Au1 Rb1 Se1 (Cmcm, No. 63)
functional: r2SCAN+rVV10
hole effective mass along the c axis: 0.54 m_e
a-axis hole effective mass: 0.96 m_e
hole effective mass along b: 2.9 m_e

Cu1 F6 Mg2 (Cmce, No. 64)
functional: r²SCAN
hole effective mass along b: 13 m_e
hole effective mass along the c axis: 23 m_e

Al2 Se3 (Cc, No. 9)
functional: r2SCAN+rVV10
hole effective mass at 8° from the c* axis: 0.67 m_e
m* of holes at 8° from the a-axis: 5.1 m_e
hole effective mass along b: 8.2 m_e

Fe1 N1 (Pmmn, No. 59)
functional: r²SCAN
hole effective mass along b: 0.85 m_e
a-axis hole effective mass: 1.6 m_e
hole effective mass along the c axis: 3.2 m_e

C20H26FNO2 (P1)
functional: r2SCAN+rVV10
hole effective mass at 19° from the c* axis: 32 m_e

F3 H1 Mg1 (P2_1/m, No. 11)
functional: r2SCAN+rVV10
a-axis hole effective mass: 1.9 m_e
hole effective mass along b: 9.0 m_e

Cd3 In2 S3 Se3 (R3, No. 146)
functional: r2SCAN+rVV10
m_h (∥ ab): 1.0 m_e
hole effective mass along the c axis: 3.1 m_e

As1 P1 Si1 Zn1 (Cc, No. 9)
functional: r²SCAN
hole effective mass at 13° from the a* axis: 0.20 m_e
hole effective mass along b: 0.47 m_e
hole effective mass m_h* at 13° from [001]: 0.79 m_e

Li1 Mn1 Rb1 Se2 (I-4m2, No. 119)
functional: r2SCAN+rVV10
m_h (∥ ab): 1.4 m_e
hole effective mass along the c axis: 0.65 m_e

Al8SiO14 (Pmc21)
functional: r²SCAN
hole effective mass along b: 6.8 m_e
a-axis hole effective mass: 8.4 m_e

Ag1 Al5 Te8 (P-42m, No. 111)
functional: r2SCAN+rVV10
m_h (∥ ab): 0.52 m_e
hole effective mass along the c axis: 26 m_e

Br1 I1 Pb1 (Pnma, No. 62)
functional: r2SCAN+rVV10
hole effective mass along the c axis: 0.59 m_e
hole effective mass along b: 0.79 m_e
a-axis hole effective mass: 0.99 m_e

Hg1 I2 Zr1 (R3m, No. 160)
functional: r2SCAN+rVV10
m_h (∥ ab): 0.44 m_e

AgHg2InBr4 (P1)
functional: r2SCAN+rVV10
m* of holes at 4° from the a-axis: 0.30 m_e
hole mass m_h at 9 degrees from [111]: 0.53 m_e
hole mass m_h at 8 degrees from [01−1]: 6.0 m_e

SrLa2SnO6 (R3)
functional: r²SCAN
m_h (∥ ab): 2.1 m_e
hole effective mass along the c axis: 7.2 m_e

FrSbCl6 (C2/c)
functional: r2SCAN+rVV10
hole effective mass at 19° from the c* axis: 3.1 m_e
m* of holes at 19° from the a-axis: 9.2 m_e
hole effective mass along b: 11 m_e